DFT results

Ag3InF6 in #163 by r2SCAN -> ion-clamped dielectric constant (r²SCAN) 3.09
RaSmCdPSe2 in #62 by r2SCAN -> ion-clamped dielectric constant (r²SCAN) 7.63
SiAs2Te4 in #84 by r2SCAN -> ion-clamped dielectric constant (r²SCAN) 8.51
MgSe in #65 by r2SCAN -> ion-clamped dielectric constant (r²SCAN) 5.44 [measured: MgSe (rock-salt, Fm-3m): electronic permittivity = 5.95]
Cs2Cd3S4 in #72 by r2SCAN -> ion-clamped dielectric constant (r²SCAN) 4.41
Bi2ScO4I in #123 by r2SCAN -> ion-clamped dielectric constant (r²SCAN) 6.32
CaMgAlPN4 in P31 by r2SCAN -> ion-clamped dielectric constant (r²SCAN) 4.35
La3GaOS5 in #62 by r2SCAN -> ion-clamped dielectric constant (r²SCAN) 6.42
Ba7Sr6Cd(O2)14 in #2 by r2SCAN -> ion-clamped dielectric constant (r²SCAN) 3.35
Ba2TaAs3 in #62 by r2SCAN -> ion-clamped dielectric constant (r²SCAN) 9.44
Ba2AgP in #166 by r2SCAN -> ion-clamped dielectric constant (r²SCAN) 9.08
Zn3Al6SiP4Se8 in #3 by r2SCAN -> ion-clamped dielectric constant (r²SCAN) 6.44
BeGe20Si10N40 in #6 by r2SCAN -> ion-clamped dielectric constant (r²SCAN) 4.65
Pb2SnO4 in P42/mbc by r2SCAN -> ion-clamped dielectric constant (r²SCAN) 4.84
GaAl5P6 in #157 by r2SCAN -> ion-clamped dielectric constant (r²SCAN) 7.67
RbGaH3 in #14 by r2SCAN -> ion-clamped dielectric constant (r²SCAN) 2.93
Li3Al3Sb2Te2Br2 in #115 by r2SCAN -> ion-clamped dielectric constant (r²SCAN) 5.66
Pb2Y2O7 in #227 by r2SCAN -> ion-clamped dielectric constant (r²SCAN) 5.01
Ba2SiSe2S2 in #11 by r2SCAN -> ion-clamped dielectric constant (r²SCAN) 4.80
Zn3SnAs2Te2 in #115 by r2SCAN -> ion-clamped dielectric constant (r²SCAN) 10.42
ZnSnF4 in #15 by r2SCAN -> ion-clamped dielectric constant (r²SCAN) 3.25
LiPa3O8 in #139 by r2SCAN -> ion-clamped dielectric constant (r²SCAN) 5.40
Hg5Cd5Se4S6 in #3 by r2SCAN -> ion-clamped dielectric constant (r²SCAN) 8.28
tetragonal SiS2 by r2SCAN -> ion-clamped dielectric constant (r²SCAN) 4.99